Simulation summary

With PET-OMAD-S (machine-learned potential), we obtain for ScMoN3 [Cmcm] (on the lattice of YMoN3) a lowest optical phonon at the zone centre (negative if imaginary) of 84.87 cm⁻¹. With LC-ωPBE, we obtain for ordered SrS0.5Te0.5 [R-3m] a theoretical smallest direct gap of 7.808 eV. With PET-OMat-S (machine-learned potential), we obtain for Y3RhAl3Ge2 [P-62m] a lowest optical phonon at the zone centre (negative if imaginary) of 119.7 cm⁻¹. Calculations on ordered In0.8Ga0.2As0.8Sb0.2 [I-4m2] with PBEsol yield a lowest optical phonon at the zone centre (negative if imaginary) of 33.57 cm⁻¹. Calculations on Ag2ZnSnS3Te [Cm] with WC yield a formation energy of -0.3 eV per atom. Calculations on Sr4SnTe5 [R-3m] with OFR2 yield a formation energy of -1.5 eV per atom. With r2SCAN, we obtain for Mo4CuGa [I422] a resistivity times mean free path, ρλ (along c) of 20.98 10⁻¹⁶ Ω m². Calculations on Sr2OIBr [Ima2] (-1.5% biaxial strain in the (100) plane) with r²SCAN+SOC yield a volume of 30 Å³ per atom.